Calculated properties

[r2SCAN] GaCu₄Pd₇ in P3̄m1, #164: ΔEf = -0.23 eV/atom
[PBEsol+D3(BJ)] SiSbTe₂S in P1, #1 (remark: doubtful: it includes the strain energy of another functional's geometry): ΔEf = -0.18 eV/atom